First-principles data

With r2SCAN with HSE06 band edges, we obtain for the thulium/gallium arsenide (100) interface (remark: this method failed a lab check: a barrier's change between two contacts on one III–V crystal; this method failed a lab check: a barrier's change between two nitrides or other such compounds on Si or Ge; 4f levels left out) a φBn of 0.0598 eV and a φBp of 1.17 eV. In the lab, Tm on GaAs shows a Schottky barrier for electrons of 0.72 eV (film, 1e+16 carriers per cm³, MOCVD-grown GaAs, metal deposited in UHV, I-V).
Calculations on titanium(0001) on top of yttrium phosphate (110) with r2SCAN+rVV10 with HSE06 band edges (remark: this method failed a lab check: a barrier's change between two metals on one substrate) yield a φBn of 2.17 eV and a φBp of 5.70 eV.
With r2SCAN with HSE06 band edges, we obtain for the vanadium/gallium arsenide (100) interface (remark: this method failed a lab check: a barrier's change between two contacts on one III–V crystal; this method failed a lab check: a barrier's change between two nitrides or other such compounds on Si or Ge) a φBn of 0.756 eV and a φBp of 0.470 eV. As measured, V on GaAs has a Schottky barrier for electrons of 0.8 eV (film, 1e+16 carriers per cm³, MOCVD-grown GaAs, metal deposited in UHV, I-V).
With r2SCAN with HSE06 band edges, we obtain for the scandium monosilicide/zinc telluride (001) interface (remark: this method failed a lab check: a barrier's change between two contacts on one III–V crystal; this method failed a lab check: a barrier's change between two nitrides or other such compounds on Si or Ge) a φBn of 0.950 eV and a φBp of 1.01 eV.